amorphous InGaZnO4, O atom (bonded to 1 In, 1 Ga and 1 Zn at 1.83 to 2.18 Å), defect-free quenched configuration #2 by LAK on r2SCAN geometries (remark: such values missed their lab check; a learned potential made the glass) => ¹⁷O quadrupole coupling C_Q (eQV_zz/h) 3.56 MHz